Calculated properties

| Compound | Symmetry | Method | Density of states N(E) averaged over approximately E_F ± 0.4 eV [states/eV per atom] | Γ-point frequency of the computational cell's topmost phonon branch [cm⁻¹] |
|---|---|---|---|---|
| LaAgAu3 | Imm2 | PBEsol | 0.396 | 189.0 |